Simulation summary

SevenNet-l3i5 (machine-learned potential) gives the (110) surface of orthorhombic Ti3GeC in Cmcm, orthorhombic (film 6.0 angstroms in thickness) a surface energy of 2.00 J/m².
HISS gives the (11-20) surface of trigonal Bi2La3S in P-3m1, trigonal (film 4.5 angstroms in thickness) (remark: doubtful: it includes the strain energy of another functional's geometry) a surface energy of 0.80 J/m².